r2SCAN+rVV10 gives a surface Ru atom (bonded to O and 9 Ru, and to S of the adsorbate; 1.1 Å below the adsorbate-free surface's top heavy atom; one of 3 alike) beside adsorbed atomic S on Ru(0001), with a quarter layer of O in hcp hollows (2×2) (coverage 0.99 per nm²) a d_Ru-O of 2.03 Å, a d$_{min}$(Ru–Ru) of 2.60 Å, a length of the longest ruthenium–ruthenium bond of 2.83 Å and a Ru–S bond length to the adsorbate of 2.31 Å.